At the r2SCAN+rVV10 level, AsS5F [P1] shows a hole effective mass at 7° from the normal to the ac plane of 0.37 m_0, a hole effective mass mh* at 9° from [100] of 1.1 m_0 and a hole effective mass at 11° from the normal to the ab plane of 3.2 m_0. According to DFT-r2SCAN, Ba4Zn3F14 [P-62m] has a basal-plane hole effective mass of 35 m_0. At the r2SCAN+rVV10 level, RbGeSbTe3 [P21/m] shows a hole mass along the b-axis of 0.22 m_0, an effective mass of holes in the [101] direction of 0.59 m_0 and a hole effective mass at 14° from [10−1] of 20 m_0. At the DFT-r2SCAN level, Rb3Sr2RuO6 [C2/m] shows an effective hole mass parallel to a of 3.3 m_0. At the r2SCAN+rVV10 level, Na2TlHoI6 [R3] shows a basal-plane hole effective mass of 1.8 m_0 and a hole mass parallel to the c-axis of 2.4 m_0. At the r2SCAN+rVV10 level, Cs2NaZrI6 [C2/m] shows a hole effective mass at 19° from the normal to the ab plane of 1.6 m_0 and a hole mass along the b-axis of 2.5 m_0. At the r2SCAN+rVV10 level, C6H8ClN3O2 [P21/c] shows a hole mass parallel to the c-axis of 3.3 m_0, a hole mass along the b-axis of 5.9 m_0 and a hole effective mass perpendicular to the bc plane of 38 m_0. According to r2SCAN+rVV10, AgSbS2 (silver antimony sulfide) [P2_1/m] has a hole effective mass at 3° from [10−1] of 0.50 m_0, a hole mass along the b-axis of 0.99 m_0 and a hole effective mass at 11° from [101] of 1.0 m_0. According to r2SCAN+U+rVV10, C4H8MnN2O6 [C2/c] has a hole mass along the b-axis of 7.4 m_0 and a hole effective mass at 12° from the normal to the ab plane of 48 m_0. According to r2SCAN+rVV10, GaSF [Pnnm] has a hole mass along the b-axis of 0.59 m_0, an effective hole mass parallel to a of 4.5 m_0 and a hole mass parallel to the c-axis of 7.1 m_0. At the r2SCAN+rVV10 level, CsCrUS4 [P-1] shows a hole effective mass at 3° from [110] of 2.8 m_0 and a hole effective mass at 3° from [1−10] of 6.8 m_0. At the DFT-r2SCAN level, MnPF [P-1] shows a hole effective mass mh* at 14° from [100] of 0.33 m_0, a hole effective mass at 20° from the normal to the ac plane of 1.0 m_0 and a mh* (⊥ ab plane) of 32 m_0. At the r2SCAN+rVV10 level, tetragonal K2SnCl6 [P4/mnc] shows a basal-plane hole effective mass of 3.4 m_0 and a hole mass parallel to the c-axis of 1.8 m_0. According to DFT-r2SCAN, Sc3MoN4 [P2/c] has a valence-band hole effective mass at an angle of 9° to c of 0.66 m_0, a mh* (9° from a*) of 1.3 m_0 and a hole mass along the b-axis of 1.8 m_0. According to r2SCAN+rVV10, C13H10Br2N2O [P2_12_12] has a hole mass along the b-axis of 3.3 m_0, an effective hole mass parallel to a of 6.3 m_0 and a hole mass parallel to the c-axis of 8.5 m_0. According to r2SCAN+rVV10, AcPtI [P-3m1] has a basal-plane hole effective mass of 1.0 m_0 and a hole mass parallel to the c-axis of 6.7 m_0. According to r2SCAN+rVV10, ordered Ba3Sb0.5P1.5 [P2_1/m] has a hole mass along the b-axis of 0.22 m_0, a hole effective mass at 17° from the normal to the ab plane of 1.8 m_0 and a hole effective mass mh* at 17° from [100] of 2.8 m_0. According to r2SCAN+U+rVV10, CoO2 (cobalt dioxide) [C2/m] has a hole effective mass at 19° from the normal to the ab plane of 1.5 m_0, a hole mass along the b-axis of 2.5 m_0 and a hole effective mass mh* at 19° from [100] of 2.5 m_0. According to r2SCAN+U, Zn3Mn2Ta6O20 [P1] has a mh* (20° from a*) of 5.6 m_0, a hole effective mass at 24° from [1−11] of 7.3 m_0 and a hole effective mass at 20° from the b axis of 16 m_0. At the r2SCAN+rVV10 level, C9H18ClN [P2_1] shows a hole mass along the b-axis of 18 m_0. At the r2SCAN+rVV10 level, Rb2YPuS4 [P2/m] shows a hole mass along the b-axis of 0.56 m_0, a hole effective mass mh* at 6° from [100] of 2.5 m_0 and a hole effective mass at 6° from the normal to the ab plane of 14 m_0. According to DFT-r2SCAN, KLiBaH4 [Cmcm] has a hole mass parallel to the c-axis of 0.79 m_0 and an effective hole mass parallel to a of 0.81 m_0. According to DFT-r2SCAN, CsLi3Cl4 [Cmcm] has a hole mass parallel to the c-axis of 0.99 m_0, an effective hole mass parallel to a of 1.6 m_0 and a hole mass along the b-axis of 25 m_0. At the DFT-r2SCAN level, Gd3ONSe2 [C2/m] shows a hole mass along the b-axis of 0.94 m_0, a hole effective mass mh* at 10° from [100] of 1.9 m_0 and a hole effective mass at 10° from the normal to the ab plane of 3.9 m_0. According to r2SCAN+rVV10, Tl2(SH)Cl [P2_1/m] has a hole mass along the b-axis of 0.32 m_0, a hole effective mass at 8° from [101] of 0.53 m_0 and a hole effective mass at 9° from [10−1] of 1.7 m_0. According to r2SCAN+rVV10, TlTaOBr2Cl2 [C2] has a hole effective mass at 4° from the normal to the ab plane of 0.34 m_0, a hole effective mass mh* at 4° from [100] of 1.1 m_0 and a hole mass along the b-axis of 1.4 m_0. At the r2SCAN+rVV10 level, BaAg2SnSe4 [Ama2] shows an effective hole mass parallel to a of 0.41 m_0, a hole mass parallel to the c-axis of 2.5 m_0 and a hole mass along the b-axis of 2.6 m_0. According to r2SCAN+rVV10, Cs3Ag3Ta2S8 [C2] has a hole mass along the b-axis of 0.79 m_0, a mh* (12° from a*) of 21 m_0 and a valence-band hole effective mass at an angle of 12° to c of 30 m_0. At the r2SCAN+rVV10 level, AgPSe4 [P-1] shows a hole effective mass at 16° from the normal to the ac plane of 1.1 m_0, a hole effective mass mh* at 17° from [100] of 2.6 m_0 and a hole effective mass at 20° from [101] of 4.2 m_0. According to r2SCAN+rVV10, C20H20N2O6 [P-1] has an effective hole mass parallel to a of 2.0 m_0 and a hole effective mass at 3° from the b axis of 23 m_0. At the r2SCAN+rVV10 level, Ca2YbAsCl3 [P4/mmm] shows a basal-plane hole effective mass of 26 m_0 and a hole mass parallel to the c-axis of 8.8 m_0. At the DFT-r2SCAN level, YAcO2S [P4mm] shows a basal-plane hole effective mass of 1.0 m_0 and a hole mass parallel to the c-axis of 3.2 m_0.